CuMnO2 (C2/m, #12) was studied in r2SCANh, where its ΔEf equals -1.54 eV/atom. Within HSE06+D3, MgTeO4 (P2/c, #13) is found to have a ΔEf of -1.72 eV/atom. α-Bi2Sn2O7 (Cc, #9) was studied in HSE06, where its computed direct band gap equals 3.77 eV and its computed Eg (with SOC) equals 3.35 eV. In the lab, Bi2Sn2O7 (phase not stated) shows an optical gap of 2.75 eV (Tauc plot, hydrothermal powder, UV-vis diffuse reflectance). Sr5Pb3 (I4/mcm, #140) (temperature: 300) was studied in a constant relaxation time in r2SCAN with spin-orbit coupling, where its Seebeck coefficient α (no doping, 300 K) equals -12 uV/K.